[PBE+U] tetragonal SrFe2As2 (I4/mmm, No. 139): spin moment of Fe = 3.13 μB [measured: ordered moment 0.94 μB (for Fe)]